Simulation summary

Q: What does DFT-r2SCAN give for Fe6 Ge6 Lu1 in #191?
A: The wavelength of the dip in R(λ) is 460 nm and the R$_{min}$ at the reflectivity dip is 46 %.

Q: What does DFT-r2SCAN give for F5 Li2 Tl1 in #63?
A: The m$_{e}$*[100] is 0.75 mₑ, the effective electron mass in the c direction is 0.76 mₑ and the electron m* (∥ b) is 1.1 mₑ.